* Ru₂MgSr₆O₁₂ in #12, at 600 K: r2SCAN lattice component of thermal conductivity (κ_l) 1.9 W m⁻¹ K⁻¹, lattice contribution to thermal conductivity in the isotopically pure limit 1.9 W m⁻¹ K⁻¹, lattice thermal conductivity at a grain size of 100 nm 1.7 W m⁻¹ K⁻¹, lattice thermal diffusivity (D_lat) 0.67 mm²/s, volumetric specific heat at constant volume 2.84 MJ/(m³ K), heat-capacity-weighted phonon–phonon linewidth in per cent of frequency 7.0
* Ho₃CeS₆ in #11, at 600 K: r2SCAN κ_L,a 1.3 W m⁻¹ K⁻¹, κ_L,b 2.1 W m⁻¹ K⁻¹, κ_L along c 1.7 W m⁻¹ K⁻¹
* monoclinic ZrO2 in P21/c, at 600 K: r2SCAN lattice component of thermal conductivity (κ_l) 5.2 W m⁻¹ K⁻¹, lattice contribution to thermal conductivity in the isotopically pure limit 5.2 W m⁻¹ K⁻¹, lattice thermal conductivity at a grain size of 100 nm 4.5 W m⁻¹ K⁻¹, lattice thermal diffusivity (D_lat) 1.6 mm²/s, volumetric specific heat at constant volume 3.24 MJ/(m³ K), heat-capacity-weighted phonon–phonon linewidth in per cent of frequency 3.6
* SmPS₄ in #142, at 300 K: r2SCAN lattice component of thermal conductivity (κ_l) 2.0 W m⁻¹ K⁻¹, lattice contribution to thermal conductivity in the isotopically pure limit 2.0 W m⁻¹ K⁻¹, lattice thermal conductivity at a grain size of 100 nm 1.2 W m⁻¹ K⁻¹, lattice thermal diffusivity (D_lat) 1.3 mm²/s, volumetric specific heat at constant volume 1.50 MJ/(m³ K), heat-capacity-weighted phonon–phonon linewidth in per cent of frequency 2.7
* TiMn₃S₆ in #146, at 600 K: r2SCAN (remark: metallic, and in good metals electrons carry most of the heat; the lattice part leaves out scattering by electrons, so may be too high) κ_L,a 1.6 W m⁻¹ K⁻¹, κ_L,b 1.6 W m⁻¹ K⁻¹, κ_L along c 2.0 W m⁻¹ K⁻¹
* Al₂CaAs₂O₇ in #155, at 300 K: r2SCAN κ_L,a 6.3 W m⁻¹ K⁻¹, κ_L,b 6.3 W m⁻¹ K⁻¹, κ_L along c 4.6 W m⁻¹ K⁻¹
* K₄CdCl₆ (tetrapotassium cadmium hexachloride) in #167, at 300 K: r²SCAN+rVV10 κ_L,a 0.60 W m⁻¹ K⁻¹, κ_L,b 0.60 W m⁻¹ K⁻¹, κ_L along c 0.84 W m⁻¹ K⁻¹
* Mg₃N₂ (trimagnesium dinitride) in #194, at 300 K: r2SCAN lattice component of thermal conductivity (κ_l) 12 W m⁻¹ K⁻¹, lattice contribution to thermal conductivity in the isotopically pure limit 12 W m⁻¹ K⁻¹, lattice thermal conductivity at a grain size of 100 nm 8.2 W m⁻¹ K⁻¹, lattice thermal diffusivity (D_lat) 4.7 mm²/s, volumetric specific heat at constant volume 2.47 MJ/(m³ K), heat-capacity-weighted phonon–phonon linewidth in per cent of frequency 2.4